Simulation summary

| Crystal | Symmetry | Functional | net magnetic moment μ [μB/atom] |
|---|---|---|---|
| Ce3CoSn | Pm-3m | mBEEF | 0.70 |